{"compound": "elementary step NHN* → NH* + N* over the TiN(100) facet terminated by both nitrogen and titanium", "method": "rev-vdW-DF2", "remark": "a much lower path may exist", "N-N distance in the transition state (breaking bond) [Å]": 1.93, "magnitude of the transition state's imaginary frequency (rigid slab) [cm-1]": 398, "net Bader charge on the adsorbate in the transition state [e]": -1.06, "zero-point correction to the forward barrier [eV]": -0.06}
{"compound": "splitting of an adsorbed N2H4 molecule into 2 NH2 adspecies on Mo(111)", "method": "rev-vdW-DF2", "N-N distance in the transition state (breaking bond) [Å]": 1.74, "magnitude of the transition state's imaginary frequency (rigid slab) [cm-1]": 596, "net Bader charge on the adsorbate in the transition state [e]": -0.25, "zero-point correction to the forward barrier [eV]": -0.09}
{"compound": "surface reaction N2H4(ads) → 2 NH2(ads) on Rh(111) with 1.9 preadsorbed acetylacetonate ligands per nm²", "system": "1.57 nm² cell, acac: acetylacetonate", "method": "rev-vdW-DF2", "N-N distance in the transition state (breaking bond) [Å]": 2.34, "magnitude of the transition state's imaginary frequency (rigid slab) [cm-1]": 167, "net Bader charge on the adsorbate in the transition state [e]": -0.11, "zero-point correction to the forward barrier [eV]": -0.16}
{"compound": "surface reaction N2_ads → 2 N_ads at the Al/Ni-terminated (110) surface of NiAl", "method": "rev-vdW-DF2", "N-N distance in the transition state (breaking bond) [Å]": 1.81, "magnitude of the transition state's imaginary frequency (rigid slab) [cm-1]": 533, "net Bader charge on the adsorbate in the transition state [e]": -2.49, "zero-point correction to the forward barrier [eV]": -0.07}
{"compound": "splitting of an adsorbed NHNH molecule into 2 NH adspecies on Ru(10-11)", "method": "rev-vdW-DF2", "N-N distance in the transition state (breaking bond) [Å]": 1.89, "magnitude of the transition state's imaginary frequency (rigid slab) [cm-1]": 560, "net Bader charge on the adsorbate in the transition state [e]": -0.89, "zero-point correction to the forward barrier [eV]": -0.10}
{"compound": "the reaction N2* → 2 N* on Cu(111)", "method": "rev-vdW-DF2", "N-N distance in the transition state (breaking bond) [Å]": 2.00, "magnitude of the transition state's imaginary frequency (rigid slab) [cm-1]": 394, "net Bader charge on the adsorbate in the transition state [e]": -1.43, "zero-point correction to the forward barrier [eV]": -0.03}
{"compound": "the reaction N2H4* → 2 NH2* on Ir(111) precovered with 1.2 (MeCp) per nm²", "system": "1.61 nm² cell", "method": "rev-vdW-DF2", "N-N distance in the transition state (breaking bond) [Å]": 1.87, "magnitude of the transition state's imaginary frequency (rigid slab) [cm-1]": 338, "net Bader charge on the adsorbate in the transition state [e]": 0.01, "zero-point correction to the forward barrier [eV]": -0.09}
{"compound": "the reaction N2* → 2 N* on W(110)", "method": "rev-vdW-DF2", "N-N distance in the transition state (breaking bond) [Å]": 1.79, "magnitude of the transition state's imaginary frequency (rigid slab) [cm-1]": 473, "net Bader charge on the adsorbate in the transition state [e]": -1.87, "zero-point correction to the forward barrier [eV]": -0.04}